Calculated properties

monoclinic Pb4Se2STe [No. 8]; r2SCAN+rVV10+SOC; energy of mixing from Pb4S3Te and Pb4Se3Te in the C2/m structure: 0.298 meV/atom